First-principles data

We ran DFT (PBEsol) on rhombohedral ZnAlSbTe (space group R3m) (remark: without LO-TO splitting) and found that its maximum zone-center phonon frequency (no LO-TO splitting) is 320 1/cm.
When tetragonal Sc$_5$SiS$_4$ (space group I4/m) is calculated with MACE-MPA-0 (machine-learned potential) (remark: without LO-TO splitting), the maximum zone-center phonon frequency (no LO-TO splitting) is 358 1/cm.
We ran PET-OMAD-S (machine-learned potential) on tetragonal In$_3$Ga$_2$P$_5$ (space group I$\bar{4}$m2) (remark: without LO-TO splitting) and found that its maximum zone-center phonon frequency (no LO-TO splitting) is 349 1/cm.
When monoclinic CsNaZnS$_2$ (space group C2/c) is calculated with DFT-LDA (remark: without LO-TO splitting), the maximum zone-center phonon frequency (no LO-TO splitting) is 344 1/cm.
When tetragonal FeIr$_4$Zn (space group P4/mmm) is calculated with MACE-MPA-0 (machine-learned potential) (remark: not the ground state; without LO-TO splitting), the maximum zone-center phonon frequency (no LO-TO splitting) is 209 1/cm.
When orthorhombic FeAl$_5$ (space group Pmma) is calculated with DFT (PBEsol) (remark: without LO-TO splitting), the maximum zone-center phonon frequency (no LO-TO splitting) is 422 1/cm.
We ran SevenNet-l3i5 (machine-learned potential) on rhombohedral Rh$_3$Sn$_4$ (space group R$\bar{3}$m) (remark: without LO-TO splitting) and found that its maximum zone-center phonon frequency (no LO-TO splitting) is 173 1/cm.
We ran PET-MAD-S 1.6 (machine-learned potential) on Zn2SiF8 (space group C2/m) (remark: without LO-TO splitting) and found that its maximum zone-center phonon frequency (no LO-TO splitting) is 703 1/cm.
We ran SevenNet-0 (machine-learned potential) on hexagonal RbCaCO$_3$F (space group P$\bar{6}$m2) (remark: without LO-TO splitting) and found that its maximum zone-center phonon frequency (no LO-TO splitting) is 1409 1/cm.
When rhombohedral Co$_2$Pt$_2$Ni$_3$ (space group R3m) is calculated with SevenNet-l3i5 (machine-learned potential) (remark: without LO-TO splitting), the maximum zone-center phonon frequency (no LO-TO splitting) is 313 1/cm.
We ran DFT (PBEsol) on tetragonal VFePtPd (space group I$\bar{4}$m2) (remark: doubtful; without LO-TO splitting) and found that its maximum zone-center phonon frequency (no LO-TO splitting) is 214 1/cm.
When orthorhombic CrIr$_2$ (space group Cmcm) is calculated with DFT (PBEsol) (remark: without LO-TO splitting), the maximum zone-center phonon frequency (no LO-TO splitting) is 289 1/cm.